According to rev-vdW-DF2//r²SCAN+rVV10, the reaction O-[C3H9Si]* + NiCp2 → O-Ni(C5H5)* + [C3H9Si]C5H5 (NiCp2 = bis(cyclopentadienyl)nickel) at a full inhibitor layer of (dimethylamino)trimethylsilane (bound by SiMe3(NMe2) + H* → SiC3H9* + C2H7N; 2.8 per nm²), less one molecule per cell, on amorphous SiO2 with 4.1 OH per nm² (1.45 nm² cell) (remark: not checked against measurements; one patch of a glass that a learned potential made; the slab has a lower form) has a reaction energy (from the separated reactants to the adsorbed products) of 1.86 eV.

At the transition-state theory on r²SCAN+rVV10 level, the reaction O-H* + MoO2(acac)2 → O-MoO2(acac)* + Hacac (MoO2(acac)2 = bis(acetylacetonato)dioxomolybdenum) at a full inhibitor layer of aniline (bound by aniline + OH* → C6H6N* + H2O; 4.5 per nm²) on a-Al2O3 slab with 7.2 surface OH per nm² (1.11 nm² cell, gas at 10 Pa) (remark: not checked against measurements; a surface atom is drawn up, over an unknown barrier; crowded by its periodic images; from a constrained structure, not a true saddle; one patch of a glass that a learned potential made; the slab has a lower form; with estimated vibrations) shows a log10 of the prefactor of the reaction from the adsorbed state in s⁻¹ (250 °C) of 10.1 and a log10 of the rate constant of the reaction from the adsorbed state in s⁻¹ (250 °C) of -38.6.

At the r²SCAN+rVV10 level, the reaction N-H* + Hf(NEtMe)4 → N-Hf(NEtMe)3* + HNEtMe (Hf(NEtMe)4 = tetrakis(ethylmethylamido)hafnium) on NH2/H-terminated Si(100)-(2×1) (one of each per dimer, all NH2 on the same side of the dimer row) (1.18 nm² cell) (remark: this method missed its lab check on barriers; crowded by its periodic images) shows an activation barrier (from the adsorbed state) of 0.33 eV and a transition-state energy (relative to the separated reactants) of -0.65 eV.

According to r²SCAN+rVV10, bis(ethylcyclopentadienyl)ruthenium adsorbed on bare TiC(100) surface (1.21 nm² cell) (remark: not checked against measurements) has a molecular adsorption energy (negative if bound) of -0.99 eV.

At the transition-state theory on HSE06-D3(BJ)//r²SCAN+rVV10 level, the reaction [C4H9S]* + MoO2Cl2 → Cl* + [C4H9S]MoO2Cl at a full inhibitor layer of butanethiol (bound by BuSH + F* → C4H9S* + HF; 4.2 per nm²) on amorphous HfO2 bearing 6.7 fluorine atoms per square nanometer (1.19 nm² cell, gas at 10 Pa) (remark: not checked against measurements; an unconfirmed saddle; one patch of a glass that a learned potential made; the slab has a lower form; with estimated vibrations) shows a log10 of the net rate per site in s⁻¹, ignoring competing reactions (250 °C) of 1.2, a log10 of the net rate per site in s⁻¹, ignoring competing reactions (400 °C) of 2.2 and a log10 of the net rate per site in s⁻¹, ignoring competing reactions (550 °C) of 2.8.

At the transition-state theory on rev-vdW-DF2//r²SCAN+rVV10 level, the reaction O-H* + HfCp(NMe2)3 → O-Hf(C5H5)(NMe2)2* + HNMe2 (HfCp(NMe2)3 = (cyclopentadienyl)tris(dimethylamido)hafnium) on w-CoO(0001) with a bridging OH density of 5.7 × 10¹⁴ cm⁻² (Co native oxide model) (1.40 nm² cell, gas at 10 Pa) (remark: this method missed its lab check on sticking probabilities; an upper limit; no saddle was found; this method nearly closes the oxide's gap) shows a log10 of the reaction probability per collision (250 °C) of 0.0.

At the optB88-vdW//r²SCAN+rVV10 level, the reaction RuO4 → RuO3* + O* at a full inhibitor layer of octylphosphonic acid (bound by OctPO3H2 → PC8H18O3* + ½ H2; 5.4 per nm²) on clean (111) surface of copper (1.48 nm² cell) (remark: not checked against measurements; the inhibitors move aside, over an unknown barrier) shows a reaction energy (from the separated reactants to the adsorbed products) of 0.99 eV.

According to transition-state theory on r²SCAN+rVV10, tricarbonyl(trimethylenemethane)ruthenium adsorbed on a full inhibitor layer of butylphosphonic acid (bound by BuPO3H2 → PC4H10O3* + ½ H2; 5.4 per nm²), less one molecule per cell, on clean (0001) surface of cobalt (1.47 nm² cell) (remark: not checked against measurements; with estimated vibrations) has a log10 of the rate constant of molecular desorption in s⁻¹ (150 °C) of 12.3.

According to rev-vdW-DF2//r²SCAN+rVV10, Mo(CO)6 adsorbed on a full inhibitor layer of ethanol (bound by EtOH → C2H5O* + ½ H2; 6.7 per nm²) on bare TiN(100) surface (1.78 nm² cell) (remark: not checked against measurements; its electronic state is in doubt) has a molecular adsorption energy (negative if bound) of -0.27 eV.

At the HSE06-D3(BJ)//r²SCAN+rVV10 level, the reaction Mo(C6H6)* + H2 → MoH(C6H6·H)* on amorphous WO3 with 4.1 OH per nm² (a model of tungsten's native oxide), carrying the product of Mo(C6H6)2 → Mo(C6H6)* + C6H6 (1.46 nm² cell) (remark: not checked against measurements; a higher saddle may lie on the way; a lower path may exist; its electronic state is in doubt; one patch of a glass that a learned potential made; the precursor's own reaction is doubtful; the reference surface relaxed to a lower form; the saddle may be that of another motion; the surface rearranged as it relaxed) shows a transition-state energy (relative to the separated reactants) of 0.90 eV.

According to r²SCAN+rVV10, Hf(NO3)4 adsorbed on a full inhibitor layer of butanethiol (bound by BuSH → C4H9S* + ½ H2; 6.1 per nm²), less one molecule per cell, on clean (110) surface of tungsten (1.48 nm² cell) (remark: not checked against measurements; the adsorbed precursor is ionized, so this holds only at about one per cell; the reference layer relaxed to a lower form) has a molecular adsorption energy (negative if bound) of -1.11 eV.

At the transition-state theory on ωB97M-V//r²SCAN+rVV10 level, bis(ethylcyclopentadienyl)ruthenium adsorbed on hydroxylated hexagonal La2O3(0001), with 10.0 OH per nm² (1.20 nm² cell, gas at 10 Pa) (remark: not checked against measurements; the slab has a lower form; the surface has many forms, and lower ones may exist) shows a log10 of the equilibrium fractional coverage by the intact molecule, ignoring reactions (250 °C) of -4.7.

According to r²SCAN+rVV10, the reaction Ru(tmm)(CO)3 → Ru(tmm)(CO)2* + CO* (Ru(tmm)(CO)3 = tricarbonyl(trimethylenemethane)ruthenium) at a full inhibitor layer of 1-octanethiol (bound by OctSH → C8H17S* + ½ H2; 5.7 per nm²), less one molecule per cell, on clean (0001) surface of ruthenium (1.57 nm² cell) (remark: the inhibitors move aside, over an unknown barrier; the reference layer relaxed to a lower form) has a Bader charge of the reacting C atom at the transition state of 0.72 e.

At the HSE06-D3(BJ)//r²SCAN+rVV10 level, the reaction [C5H4N]H* + HfCl4 → [C5H4N]HfCl3* + HCl at a full inhibitor layer of pyridine (bound by pyridine → C5H4N* + H*; 2.0 per nm²) on amorphous MoO3 with 4.1 OH/nm² (model of the native oxide on Mo) (1.46 nm² cell) (remark: not checked against measurements; from a constrained structure, not a true saddle; one patch of a glass that a learned potential made) shows a transition-state energy (relative to the separated reactants) of 0.72 eV.

According to optB88-vdW//r²SCAN+rVV10, GeCl4 adsorbed on Si0.5Ge0.5(100)-2×1 surface with one hydrogen atom bonded to each end of every dimer (1.22 nm² cell) (remark: not checked against measurements; one random arrangement of the alloy) has a molecular adsorption energy (negative if bound) of -0.46 eV.

According to transition-state theory on r²SCAN+rVV10, the reaction Mo(MeCp)(CO)2(NO) → O* + C8H7MoNO2* (Mo(MeCp)(CO)2(NO) = dicarbonyl(methylcyclopentadienyl)(nitrosyl)molybdenum) at a full inhibitor layer of aniline (bound by aniline → C6H6N* + ½ H2; 2.6 per nm²) on bare Mo(110) (1.54 nm² cell, gas at 10 Pa) (remark: not checked against measurements; a spectator ligand has slipped on or left its metal; other bonds change too; the inhibitors move aside, over an unknown barrier; with estimated vibrations) has a log10 of the reverse rate constant in s⁻¹ (250 °C) of 1.2.

At the rev-vdW-DF2//r²SCAN+rVV10 level, the reaction O-[C6H11]* + Ru(EtCp)2 → O-Ru(EtCp)* + [C6H11]EtCp (Ru(EtCp)2 = bis(ethylcyclopentadienyl)ruthenium) at a full inhibitor layer of 3-hexyne (bound by hexyne + H* → C6H11*; 2.8 per nm²), less one molecule per cell, on Cu2O(100) with 5.6 bridging OH per nm² (a model of copper's native oxide) (1.43 nm² cell) (remark: not checked against measurements) shows a reaction energy (from the separated reactants to the adsorbed products) of 1.52 eV and a reaction energy (from the separated reactants to the separated products) of 1.64 eV.

According to transition-state theory on HSE06-D3(BJ)//r²SCAN+rVV10, the reaction Ru(dmpd)* + H2 → RuH(dmpd)* + H* (with that H on an atom that held the fragment) on amorphous Ta2O5 with 4.7 OH per nm², carrying the product of O-H* + Ru(dmpd)2 → O-Ru(dmpd)* + Hdmpd (1.27 nm² cell, gas at 10 Pa) (remark: not checked against measurements; a lower path may exist; an unconfirmed saddle; one patch of a glass that a learned potential made; the adsorbed and transition states count from slightly different forms of the surface; the precursor's own reaction is doubtful; the product can fall back, so it assumes a further step that takes 1 s; the slab has a lower form; with estimated vibrations) has a log10 of the net rate per site in s⁻¹, ignoring competing reactions (150 °C) of -18.9, a log10 of the net rate per site in s⁻¹, ignoring competing reactions (250 °C) of -17.2, a log10 of the net rate per site in s⁻¹, ignoring competing reactions (350 °C) of -16.1 and a log10 of the net rate per site in s⁻¹, ignoring competing reactions (450 °C) of -15.2.

According to transition-state theory on HSE06-D3(BJ)//r²SCAN+rVV10, the reaction Si-H* + MoCl5 → Si-MoCl4* + HCl on fully H-covered 4H-SiC(0001) with one adatom on each top Si site (0.98 nm² cell, gas at 10 Pa) (remark: r2SCAN+rVV10 missed its lab check on sticking probabilities; from a constrained structure, not a true saddle; on the hexagonally stacked one of this polytype's two terraces; with estimated vibrations) has a log10 of the rate constant of the reaction from the adsorbed state in s⁻¹ (250 °C) of -2.4.